Computed values

crystal & symmetry & functional & result \\
\hline
trigonal FS$_{4}$Ti$_{3}$ & P$\bar{3}$c1, no. 165 & r²SCAN+rVV10 & volume 17 Å³ per atom \\
tetragonal N$_{4}$SrV$_{4}$(1 1 0) & I4/m, no. 87 & r2SCAN meta-GGA & surface energy 1.2 J/m² \\
orthorhombic Cl$_{4}$Fe$_{2}$O & Cmc2$_{1}$, no. 36 & r²SCAN+U+rVV10 & net moment 0.0 μB per atom \\
trigonal S$_{2}$Te & P$\bar{3}$m1, no. 164 & r²SCAN+D4 & density 4.29 g/cm³; energy above competing phases 95 meV/atom \\